Computed values

Within ωB97M-V//ωB97X-D3(BJ), the gas-phase dissociative electron attachment e⁻ + HfCl2(OtBu) → HfCl2⁻ + OtBu (remark: not checked against measurements) is found to have an Eth (thermochemical, 0 K) of 3.99 eV. Within DD-PBE0 on HSE06 geometries, N_O–C_O in β-Ga2O3 (charge 0, spin 1/2, on the O site with 3 Ga at a mean 1.87 Å and the O site with 3 Ga at a mean 1.87 Å, about Cs symmetry, nucleus: Ga with 3 O at 1.83 to 1.84 Å and 1 N at 1.97 Å, 2.75 Å from the atom with the most spin, mean of 2 alike) (remark: this charge is never the stable one; the isotropic part lacks core polarization) is found to have an A_iso(⁶⁹Ga) of 173 MHz and an anisotropic part (A∥ − a_iso)/2 of the ⁶⁹Ga hyperfine interaction of 12.0 MHz. Within transition-state theory on rev-vdW-DF2//r²SCAN+rVV10, tricarbonyl(trimethylenemethane)ruthenium adsorbed on a full inhibitor layer of (dimethylamino)trimethylsilane (bound by SiMe3(NMe2) + H* → SiC3H9* + C2H7N; 2.5 per nm²), less one molecule per cell, on OH-terminated disordered RuO2 layer on Ru(0001) at 3.8 OH/nm², modelling native ruthenium oxide (supercell area 1.57 nm², p_gas = 10 Pa) (remark: not checked against measurements; its electronic state is in doubt; one patch of a glass that a learned potential made; with estimated vibrations) is found to have a log10 of the equilibrium fractional coverage of the molecular (non-dissociated) precursor state at 250 °C, ignoring its reactions of -12.3. NbCl5 adsorbed on amorphous Al2O3 with 7.2 OH per nm² (coverage 0.90 per nm², intact) was studied in rev-vdW-DF2//r²SCAN+rVV10 (remark: not checked against measurements; one small patch, and a learned potential made the glass; the surface is metastable, as it has a lower form), where its energy of adsorption, negative when adsorption is favorable equals -1.73 eV. An F atom (bonded to 3 Rh of the surface) of reacted SF6 (split into F3S (on Rh) and 3 × F (on Rh)) on adsorbate-free Rh(111) (surface coverage 1.01 nm⁻²) was studied in r²SCAN ΔSCF on r²SCAN+rVV10 geometries (remark: not checked against measurements; other products may be lower), where its chemical shift of the fluorine 1s binding energy relative to fluorine bonded to sulfur in SF6 vapour, corrected by adding the work function of the adsorbate-free surface equals -7.05 eV, its F 1s initial-state shift vs. S-bound F in SF6(g), adsorbate-free surface work function added equals -2.27 eV and its final-state contribution to the F 1s core-level shift relative to F bonded to S in gas-phase SF6, with the work function of the adsorbate-free surface added equals -4.78 eV. A Cu_Hf center in monoclinic HfO2 (net spin moment: 2 μB for charge -1, 1 μB for charge -2, metastable defect configuration for charge -1) was studied in r²SCAN (remark: one vibration describes it poorly; the host also self-traps holes; from an extrapolated curve; such barriers missed their lab check, and real ones can be far lower), where its classical hole capture barrier at charge -2 from the configuration coordinate diagram equals 0.00 eV and its non-radiative hole-capture barrier by Marcus theory, starting from charge state -2 equals 0.00 eV. Within r²SCAN+rVV10, a (001)-oriented SrMoO3/P4mm-PbTiO3/SrMoO3 heterostructure with SrO-terminated electrodes under short-circuit boundary conditions (17 cation planes thick, ending in TiO2, cubic perovskite SrMoO3 strained to fit the film, abrupt single-domain model, planes counted from the interface that the polarization points away from) (remark: not checked against measurements) is found to have a layer-resolved out-of-plane cation–anion polar shift (cation layer 1) of 0.27 Å, a layer-resolved out-of-plane cation–anion polar shift (cation layer 2) of 0.31 Å, a layer-resolved out-of-plane cation–anion polar shift (cation layer 3) of 0.25 Å, a layer-resolved out-of-plane cation–anion polar shift (cation layer 4) of 0.31 Å, a layer-resolved out-of-plane cation–anion polar shift (cation layer 5) of 0.25 Å and a layer-resolved out-of-plane cation–anion polar shift (cation layer 6) of 0.31 Å. Within r²SCAN+rVV10, the reaction Zn (adatom) + Al (top layer) → Zn (top layer) + Al (adatom) (an adatom's exchange into the top layer) on bare AlAs(110) (1.36 nm² simulation cell) (remark: not checked against measurements) is found to have an energy of the products relative to the reactants of 0.87 eV and a ΔEr (product at best site found) of 0.14 eV. Within r²SCAN+rVV10, Ti-doped tetragonal ZrO2 (P42/nmc) with 6.25% of the cation sites substituted (coherent with the (001) plane of the polar phase at +1% biaxial strain, in its own most stable orientation, one SQS supercell (Zr30Ti2O64)) (remark: this method missed its lab check; the tetragonal cell is distorted, and is tetragonal only on average) is found to have a ΔE relative to the polar Pca2_1 film of 19.2 meV per formula unit. an isolated pair of neutral Se and Ru atoms (lowest electronic state found, head-on collision, by centre-of-mass energy) was studied in scalar-relativistic ωB97M-V (remark: not checked against measurements), where its minimum interatomic separation R_min in a collision at 1000 eV equals 0.632 Å and its minimum interatomic separation R_min in a collision at 3000 eV equals 0.4571 Å. Within rev-vdW-DF2, As substituting for one Sc atom in the outermost atomic layer of Sc-terminated ScSi(010) (axes c < a < b, As relaxes off the site) (remark: metastable, as the impurity lies over 1 eV lower away from the site) is found to have a signed vertical distance of As above the clean slab's top atoms of 0.90 Å, an off-centre displacement of the arsenic atom of 1.65 Å, a minimum As–Si interatomic distance of 2.45 Å, a minimum As–Sc interatomic distance of 2.63 Å, a partial charge on As from Bader analysis of -0.70 e and a Δr_max (host atoms) of 0.21 Å. the gas-phase dissociative electron attachment e⁻ + SOBr2 → SBr2⁻ + O was studied in PBE0-D3(BJ)//ωB97X-D3(BJ) (remark: not checked against measurements), where its Eth (thermochemical, 0 K) equals 1.94 eV. Within binary-encounter-Bethe (BEB) theory on Hartree-Fock orbitals with an ωB97M-V threshold, gaseous GaCl(OiPr) (name: chloro(isopropoxo)gallium) (remark: not checked against measurements) is found to have an electron-impact TICS at 10 eV of 0.144 Å², an electron-impact TICS at 12 eV of 0.354 Å², an electron-impact TICS at 15 eV of 1.62 Å², an electron-impact TICS at 20 eV of 4.85 Å², an electron-impact TICS at 30 eV of 9.63 Å² and an electron-impact TICS at 50 eV of 13.8 Å². the reaction CCHCHCC* → CHCC* + CHC* on Al/Co-terminated CoAl(110) was studied in r²SCAN+rVV10//rev-vdW-DF2 (remark: the same calculation in rev-vdW-DF2 missed its lab check; the slab's lower magnetic state isn't used), where its reaction barrier measured from the adsorbed reactant equals 1.53 eV. a near-interface Si dangling bond backed by three Si, HfO2 on Si(001) (0.7 Å from the bottom HfO2/Si(001) interface (interface 2), on the Si side) was studied in TASK (remark: one site in one model; one charge is only metastable; the same calculation in HSE06 failed its lab check), where its ε(+1/0) − E_VBM, Si equals -0.63 eV and its ε(0/-1) − E_VBM, Si equals -0.27 eV. Within r²SCAN, an O atom (bonded to 2 In, 1 Ga and 1 Zn; 3.47 Å from the defect) at an O vacancy (charge +2; the missing O was bonded to 1 In and 3 Zn; nearest metals Zn at 2.0 Å, Zn at 2.1 Å, In at 2.3 Å, Zn at 2.6 Å and In at 3.2 Å) in InGaZnO4 (amorphous) (remark: not checked against measurements; a learned potential made the glass; without the cell's charged background, about 0.2 eV higher per unit of positive charge; with the core hole its sign may differ) is found to have an initial-state O 1s core-level binding energy shift relative to the O average in the defect-free film of -0.03 eV and an initial-state O 1s core-level binding energy shift relative to the same atom in the defect-free structure of 0.07 eV.